Computed values

formula & symmetry & system & theory & remark & result \\
\hline
B6P2AsSb3 & P3m1 & neutral missing boron atom (VB) (next to 3 As and 1 Sb), 48 atoms/cell & PBEsol & doubtful & M_tot per cell 0.173 μ_B; max. atomic spin moment ms 0.011 μ_B \\
Zn5MnZr5Hf & Imm2 & - & PBEsol & - & E_f -0.26 eV atom⁻¹ \\
Mo2SSe2Te & C2/m & - & r2SCAN+D3(BJ) & - & electron band mass 0.75 m_0 \\
(11-20)-oriented TlAgO2 surface & R-3m & thickness t = 8.6 Å & HSE06 & doubtful: this k-mesh is coarse for a metal & VBM depth below vacuum 5.85 eV \\
Ba4SnF10 & I4/m & - & SevenNet-l3i5 (machine-learned potential) & - & lowest optical phonon frequency at Γ (imaginary shown as negative) -84.72 1/cm \\
Y4CNO2 & I4/mmm & neutral nitrogen self-interstitial (N_i), 32 atoms/cell & PBEsol & - & density of electronic states g(E) within roughly 0.4 eV on either side of the Fermi level 0.213 states/eV per atom \\
Si4AsN3O2 & P1 & - & HSE06 & - & calculated band-gap energy 4.41 eV \\
CuSr2Ba & R3m & substitutional hafnium impurity at the strontium site (HfSr) (site 1 of 2), 1/14 substitution & WC & - & density of electronic states g(E) within roughly 0.4 eV on either side of the Fermi level 0.897 states/eV per atom \\
(110)-oriented SnPd4Mg5 surface & P4/mmm & thickness t = 8.8 Å & PBEsol & - & γ_surf 1.10 J m⁻² \\
(10-10)-oriented MnY6As2 surface & P-62m & thickness t = 6.7 Å & r²SCAN & - & density of electronic states g(E) within roughly 0.2 eV on either side of the Fermi level 0.712 states/eV per atom; max. atomic spin moment ms 3.935 μ_B \\
Zr4GeC2As & P-6m2 & - & HSE03 & - & calculated band-gap energy 0.00 eV \\
Li4K2AsSb & Pmm2 & substitutional silicon impurity at the antimony site (SiSb), 1/4 substitution & DD-PBE0 & doubtful & calculated maximum bandgap in the neighbourhood of the Fermi energy 0.851 eV \\